Computed values

compound, space group, system, functional, remark, result
diffusion of the pair of substitutional S and a vacancy on Si sites along the coincidence interface of C54 TiSi2(001) with Si-terminated 3C-SiC(111), -, "matched at 3:7 surface cells, rotated by 10.7°, SiC strained by 1.6% and 1%, with a the shortest axis and c the longest", DFT-PBEsol, the same calculation in r2SCAN missed its lab check; an idealized interface, "activation energy for migration along [110] 2.41 eV; Em in the plane, perpendicular to [110] 2.41 eV; lowest-direction migration energy relative to bulk 1.42 eV; migration barrier in the easiest direction minus the bulk's, plus the segregation energy -0.92 eV"
diffusion of the interstitial B along the (103)[010] symmetric tilt grain boundary in C11b WSi2, -, -, DFT-r2SCAN, not checked against measurements, "activation energy for migration along [010] 2.95 eV; activation energy for migration along [-301] 3.21 eV; lowest-direction migration energy relative to bulk 1.23 eV; migration barrier in the easiest direction minus the bulk's, plus the segregation energy -0.20 eV"
MoSi₂, I4/mmm, "cobalt diffusion via vacancies, on the Mo sublattice, in a pair with one Mo vacancy", DFT-r2SCAN, not checked against measurements; an upper bound; a lower path may be missing; activation energies built on it missed their lab check, "in-plane migration barrier, (001) plane 6.38 eV; upper bound on the 3D migration barrier 6.75 eV; peak energy of the highest impurity–vacancy exchange step, measured from the most strongly bound impurity–vacancy pair 3.60 eV"
cubic ZrN, -, "fluorine–vacancy pair moving on the nitrogen sublattice, path: the lowest for long-range travel", DFT-r2SCAN, not checked against measurements, "Em 2.50 eV; migration volume (positive if pressure raises the barrier) 6.4 Å³; minimum ∂Em/∂ε_biax over orientations, (001) plane, tensile strain positive -236 meV/%; dE_m/dε for in-plane biaxial strain, (001) plane (ε > 0 in tension, max. over orientations) -101 meV/%; smallest signed change in migration barrier per unit tensile strain over all orientations, uniaxial stress along [100] -120 meV/%; highest change in migration barrier per unit tensile strain over all orientations, uniaxial stress along [100] -8 meV/%"
HfC, Fm-3m, Mnᵢ migration, optB86b-vdW on r²SCAN geometries, not checked against measurements, activation energy for migration in three dimensions 1.03 eV; highest saddle-point energy along the Mn diffusion path relative to bulk Mn 7.54 eV
Ni₂Si, Pnma, "indium diffusion via vacancies, substitutional on the Ni site, paired with a Ni vacancy, b < a < c setting", optB86b-vdW on r²SCAN geometries, not checked against measurements; activation energies built on it missed their lab check, "Em along [100] 1.38 eV; upper-bound migration barrier for diffusion in the (001) plane 1.39 eV; upper bound on the 3D migration barrier 1.62 eV; peak energy of the highest impurity–vacancy exchange step, measured from the most strongly bound impurity–vacancy pair 1.03 eV"
diffusion of the pair of substitutional S and a vacancy on Si sites along the (111) twin boundary in MnP-type NiSi, -, -, DFT-r2SCAN, not checked against measurements; a lower path may exist, "activation energy for migration along [1-10] 2.58 eV; Em in the plane, perpendicular to [1-10] 2.58 eV; lowest-direction migration energy relative to bulk 1.12 eV; migration barrier in the easiest direction minus the bulk's, plus the segregation energy -0.03 eV"
WC, P-6m2, "beryllium diffusion via vacancies, on the W sublattice, in a pair with one W vacancy", PBEsol on r²SCAN geometries, not checked against measurements; activation energies built on it missed their lab check, "in-plane migration barrier, (001) plane 3.60 eV; upper bound on the 3D migration barrier 4.30 eV; peak energy of the highest impurity–vacancy exchange step, measured from the most strongly bound impurity–vacancy pair 0.81 eV"